{"compound": "Ag8SF6", "space_group": "R-3", "method": "DFT (r2SCAN)", "static dielectric constant": 12.1}
{"compound": "AgTaO2F2", "space_group": "P21/m", "method": "DFT (r2SCAN)", "static dielectric constant": 13.4}
{"compound": "Mg₂P₂Se₆", "space_group": "C2/m", "method": "r2SCAN and r2SCAN+rVV10", "static dielectric constant": 8.5}
{"compound": "Sr₄CoO₆", "space_group": "R-3c", "method": "r2SCAN+U and HSE06", "static dielectric constant": 15.5}
{"compound": "Ba₂HfSeS₃", "space_group": "Immm", "method": "r2SCAN and r2SCAN+rVV10", "static dielectric constant": 42.6}
{"compound": "C₈H₈Br₂CoN₄", "space_group": "I4₁22", "method": "r2SCAN+rVV10 and HSE06", "static dielectric constant": 3.9}
{"compound": "wolframite-type MgWO₄", "space_group": "P2/c", "method": "DFT (r2SCAN)", "static dielectric constant": 13.3, "experiment": "static permittivity 18 (298 K, component eps11, 5-500 kHz)"}
{"compound": "AgSiP", "space_group": "R3m", "method": "DFT (r2SCAN)", "static dielectric constant": 12.5}
{"compound": "Y₂HfO₅", "space_group": "Pnma", "method": "DFT (r2SCAN)", "static dielectric constant": 21.0}
{"compound": "CaSiN2", "space_group": "I-42d", "method": "DFT (r2SCAN)", "static dielectric constant": 14.4}
{"compound": "Cs₂Al₂O(PO₄)₂", "space_group": "P-1", "method": "DFT (r2SCAN)", "static dielectric constant": 6.2}
{"compound": "Pb₂Pd(SeO₃)₂Cl₂", "space_group": "P2₁/c", "method": "DFT (r2SCAN)", "static dielectric constant": 14.1}
{"compound": "BaAg₂SiSe₂S₂", "space_group": "C2", "method": "r2SCAN and r2SCAN+rVV10", "static dielectric constant": 11.7}
{"compound": "LiVO₂(TeO₃)", "space_group": "P2₁2₁2₁", "method": "DFT (r2SCAN)", "static dielectric constant": 16.1}
{"compound": "Ca2NbVO6", "space_group": "P-1", "method": "r2SCAN+U and HSE06", "static dielectric constant": 33.9}
{"compound": "AgInP₂Se₆", "space_group": "P-31c", "method": "r2SCAN and r2SCAN+rVV10", "static dielectric constant": 12.9}
{"compound": "NO3Br", "space_group": "P212121", "method": "r2SCAN and r2SCAN+rVV10", "static dielectric constant": 13.8}
{"compound": "RbGdTe₄", "space_group": "P4/nbm", "method": "r2SCAN+rVV10 and PBEsol", "static dielectric constant": 14.3}
{"compound": "Ag₂PbO₂", "space_group": "C2/c", "method": "DFT (r2SCAN)", "static dielectric constant": 12.0}
{"compound": "K₃GeO₃(NH₂)", "space_group": "P-1", "method": "DFT (r2SCAN)", "static dielectric constant": 6.7}
{"compound": "SrCa2S3", "space_group": "Immm", "method": "DFT (r2SCAN)", "static dielectric constant": 11.2}
{"compound": "GaVO₃", "space_group": "P6₃/mmc", "method": "r2SCAN+U and HSE06", "static dielectric constant": 38.5}
{"compound": "ScAl₃C₃", "space_group": "P6₃/mmc", "method": "DFT (r2SCAN)", "static dielectric constant": 132.0}
{"compound": "CrTaO₄", "space_group": "I4₁md", "method": "r2SCAN+U and HSE06", "static dielectric constant": 26.5, "experiment": "CrTaO4 (P42/mnm): static permittivity 9.7 (ceramic, at 4 GHz)"}